| crystal | symmetry | case | functional | remark | result |
|---|---|---|---|---|---|
| zinc telluride | F4̄3m | substitutional tin impurity at the tellurium site, charge state -2 | DFT-r2SCAN | - | onsite force constant Φii of the tin atom along any direction 10.9 eV/Å² |
| 3C-silicon carbide | - | substitutional tin impurity at the carbon site, q = +2, spin state 2S = 2 | DFT-r2SCAN | rough, as its electronic state depends on the k-points | Sn self-force constant along the softest principal axis 17.1 eV/Å²; Sn self-force constant in the principal direction of intermediate stiffness 17.1 eV/Å²; on-site force constant of Sn along the stiffest direction 26.1 eV/Å² |